Formula & Symmetry & Case & Functional & Remark & Result \\
\hline
hexagonal lanthanum(III) oxide & No. 164 & complex formed by a substitutional silicon impurity at the lanthanum site and a substitutional nitrogen impurity at the oxygen site, charge +2, at a 4-fold site of O, C1 symmetry, local vibrational mode: the highest of 5, shared by the defect's N and Si & PBEsol at r2SCAN's lattice & its lab check passed, but had no case like this & harmonic vibrational frequency 827 cm^-1 \\
diamond-cubic germanium & No. 227 & complex formed by a nitrogen substitutional and a nitrogen substitutional, at the measured lattice, charge 0, D3d symmetry, local vibrational mode: the highest of 3, shared by the defect's N and N, 2-fold degenerate & RPBE & the cell may be too small & harmonic wavenumber for a supercell of 64 lattice sites with single-k-point sampling 570 cm^-1 \\
β-Si3N4(0001) with 6.0 NH2/nm² and 6.0 NH/nm² & - & band of the scissor of NH2 bonded to Hf and Si (one mode per cell) at the reacting site before the step N-Hf(NH2)(NEtMe)2* + NH3 → N-Hf(NH2)2(NEtMe)* + HNEtMe (earlier: Hf(NEtMe)4 binds at N-H and loses NEtMe as HNEtMe, then NH3 replaces the grafted group's NEtMe with NH2, releasing HNEtMe), slab model with a cell area of 1.5 nm² & GGA-PBEsol & such values missed their lab check in r2SCAN+rVV10 & harmonic frequency 1508 cm^-1 \\
beta-gallia & - & complex formed by a substitutional calcium impurity at the gallium site and a substitutional beryllium impurity at the gallium site, charge 0, at a 6-fold site of Ga and a 4-fold site of Ga, C1 symmetry, local vibrational mode: the 2nd highest of 2, shared by the defect's O and Be & PBEsol at r2SCAN's lattice & its lab check passed, but had no case like this & harmonic vibrational frequency 881 cm^-1 \\
(101)-oriented alpha-cristobalite SiO2 with 4.9 Q3 Si-OH surface sites per nm² & - & band of the O-H stretch of hydrogen-bonded OH bonded to Hf and Si (one mode per cell) at the reacting site before the step O-HfCl3* + H2Se → O-HfCl2(SeH)* + HCl (earlier: HfCl4 binds at O-H and loses Cl as HCl), slab model with a cell area of 1.6 nm² & HSE06-D3(BJ) & such values missed their lab check in r2SCAN+rVV10 & harmonic frequency 3656 cm^-1 \\
Si0.5Ge0.5(100)-(2×1) at 1 ML H coverage (one H on each dimer atom) & - & band of the Ge-H stretch of GeH bonded to three Si (one mode per cell) at the reacting site before the step Si-H* + Hf(NEtMe)4 → Si-Hf(NEtMe)3* + HNEtMe, slab model with a cell area of 1.2 nm² & rev-vdW-DF2 & one random arrangement of the alloy & harmonic frequency 1979 cm^-1 \\
hexagonal gallium(III) nitride & - & complex formed by a nitrogen interstitial and a substitutional boron impurity at the gallium site, charge +3, Cs symmetry, local vibrational mode: the 13th highest of 13, in a phonon gap & r²SCAN & its lab check passed, but had no case like this & harmonic vibrational frequency 357 cm^-1; ω_harm (defect B: ¹¹B → ¹⁰B) 358 cm^-1 \\
polar orthorhombic hafnium dioxide & No. 29 & complex formed by hydrogen in an interstitial position and a substitutional titanium impurity at the hafnium site, charge +1, C1 symmetry, local vibrational mode: the 3rd highest of 3, a bend or wag of H across its bond to O & HSE06 at r2SCAN's lattice & - & harmonic vibrational frequency 872 cm^-1 \\
clean (111) surface of copper & - & band of the C-C stretch of CH bonded to two C and Cu (mixed with the bend of CH bonded to two C and Cu; C-C stretch of CH bonded to two C; the higher in wavenumber of 2 such; one mode per cell) at the reacting site after the step RuCp2 → Ru(C5H5)* + C5H5*, slab model with a cell area of 0.9 nm² & GGA-PBEsol & such values missed their lab check in r2SCAN+rVV10; the product may have lower forms & harmonic frequency 1319 cm^-1 \\
zinc-blende GaAs & F-43m & Ga on As's site next to N on As's site, charge -2, Cs symmetry, local vibrational mode: the 3rd highest of 3 & HSE06 at r2SCAN's lattice & - & harmonic wavenumber for a supercell of 64 lattice sites with single-k-point sampling 426 cm^-1 \\
clean (110) surface of molybdenum & - & band of the bend of CH bonded to two C and two Mo (mixed with the bend of CH bonded to two C and Mo; skeletal bend at CH bonded to two C and two Mo; the highest in wavenumber of 3 such; one mode per cell) at the reacting site after the step aniline → NHPh* + H* (aniline dissociates at a bond to H), slab model with a cell area of 1.1 nm² & GGA-PBEsol & such values missed their lab check in r2SCAN+rVV10; the product may have lower forms & harmonic frequency 973 cm^-1 \\
α-quartz germanium oxide & - & complex formed by a substitutional phosphorus impurity at the germanium site and a substitutional nitrogen impurity at the oxygen site, charge 0, C1 symmetry, local vibrational mode: the highest of 7, shared by the defect's P and N & RPBE at r2SCAN's lattice & its lab check passed, but had no case like this & harmonic vibrational frequency 1201 cm^-1 \\
zinc-blende aluminum arsenide & No. 216 & complex formed by hydrogen in an interstitial position and a substitutional beryllium impurity at the aluminum site, charge 0, C3v symmetry, local vibrational mode: the highest of 5, mainly a stretch of As-H & RPBE at r2SCAN's lattice & - & harmonic wavenumber for a supercell of 64 lattice sites with single-k-point sampling 2002 cm^-1 \\
bare Si(001) slab with the (2×1) reconstruction & - & band of the wag of H bonded to Ge and Si (mixed with the torsion of GeH2 bonded to Ge; one mode per cell) at the reacting site after the step Ge2H6(g) → Ge2H5* + H* (at neighbouring atoms of two dimers in one row (bare Si and bare Ge)), slab model with a cell area of 2.4 nm² & rev-vdW-DF2 & the product may have lower forms & harmonic frequency 736 cm^-1 \\
C-type yttrium(III) oxide & - & complex formed by a substitutional germanium impurity at the yttrium site and a substitutional aluminum impurity at the yttrium site, charge -1, C1 symmetry, local vibrational mode: the 3rd highest of 3 found about its light atoms, mostly of atoms other than the defect's Al & PBEsol at r2SCAN's lattice & its lab check passed, but had no case like this; may lie within the host's longitudinal optical band & harmonic vibrational frequency 601 cm^-1 \\
zinc-blende indium(III) phosphide & No. 216 & complex formed by a substitutional selenium impurity at the phosphorus site and antisite phosphorus on the indium sublattice, charge +1, C3v symmetry, local vibrational mode: the 4th highest of 5, mostly of atoms other than the defect's P, in a phonon gap & r²SCAN & its lab check passed, but had no case like this & harmonic vibrational frequency 266 cm^-1 \\